First-principles data

Crystal; Space group; System; Functional; Remark; Result
alpha-quartz SiO2; P3221; interstitial Na, net spin 0 μB at charge +1 and 1 μB at charge 0; HSE06 hybrid DFT; "one charge is never the lowest (negative U); one vibration describes it poorly; from an extrapolated curve; such values missed their lab check"; Huang Rhys factor (charge 0, from the geometry of charge +1) 84
a-InGaZnO4 cooled at a rate of 3 × 10¹² K/s; -; "O atom (bonded to 3 Ga; 3.03 Å from the defect) at an O vacancy (charge 0; the missing O was bonded to 1 In, 1 Ga and 2 Zn; nearest metals Zn at 1.7 Å, Ga at 1.8 Å, Zn at 2.3 Å, In at 2.4 Å and Zn at 2.9 Å)"; HSE06 on r²SCAN geometries; "such values missed their lab check; a learned potential made the glass"; quadrupole coupling C_Q of ¹⁷O 4.74 MHz
PhSH adsorbed on Si(100)-(2×1), with one OH and one H on each dimer, and every OH on the same side of the row; -; molecularly adsorbed at 0.85 per nm²; HSE06-D3//r²SCAN+rVV10; not checked against measurements; adsorption energy (negative if bound) -0.74 eV
ferroelectric orthorhombic hafnium oxide; -; Si-H pair (Si_Hf–H_i), charge -1, C1 symmetry, local vibrational mode: the 3rd highest of 6, a bend or wag of H across its bond to Si; PBEsol at r²SCAN's lattice; -; harmonic wavenumber 901 cm-1
CH3NC(CH3)NC/Ru(0001); -; -; rev-vdW-DF2; -; "net Bader charge on the adsorbate -0.64 e; work function change on adsorption (one adsorbate per 1.02 nm²) -0.87 eV; highest harmonic wavenumber of the adsorbate 3066 cm-1"
SiH on O-precovered Mo(110) (10.7 O/nm²); -; simulation cell of 1.12 nm² in the surface plane; r²SCAN+rVV10//rev-vdW-DF2; "the same calculation in rev-vdW-DF2 missed its lab check on clean surfaces; the layer has a lower arrangement that the search missed"; "formation energy (against SiH4(g) and H2(g)) -1.08 eV; change in adsorption energy from the clean surface (positive if weaker) 0.55 eV"
thermal ALD of RuAl on Al-terminated RuAl(100) from [RuCl2(CO)3]2, then AlH3(N(CH3)3); -; doses: 10 Pa for 2 s then 100 Pa for 10 s, with 5 s purges; a mean-field microkinetic model on r²SCAN+rVV10//rev-vdW-DF2 (worse than guessing on published processes); "this model missed its lab check; growth from the precursor alone may be false; the model has no sink for the precursor's carbon, so any that stays limits growth; some by-products' volatility is assumed; no growth of RuAl, with solid C favoured; that may be false, as this functional puts deposition too far uphill"; "net Al growth per cycle (100 °C) 0.00 atoms/nm²; net Ru growth per cycle (100 °C) 0.00 atoms/nm²"